Simulation summary

Within vdW-DF2, Ti<sub>3</sub>Ru<sub>2</sub> (P4/mmm) (remark: doubtful: it includes the strain energy of another functional's geometry) is found to have an enthalpy of formation of -0.57 eV atom⁻¹.